With r²SCAN+rVV10, we obtain for the etch step (*Ge)Si(OH)3 + HCl(g) → *GeH + SiCl(OH)3(g) (HCl breaking the last Si-Ge back bond) on H-covered Ge(111) with one adatom bound to each topmost Ge (1.25 nm² surface cell) a Si-Cl distance at the transition state (a bond that the reaction forms) of 2.90 Å, a Ge-H distance at the transition state (a bond that the reaction forms) of 1.85 Å, a chlorine–hydrogen separation in the transition state for the bond that breaks of 1.78 Å, a silicon–germanium separation in the transition state for the bond that breaks of 2.68 Å and a lower bound on the magnitude of the TS imaginary frequency of 643 cm⁻¹.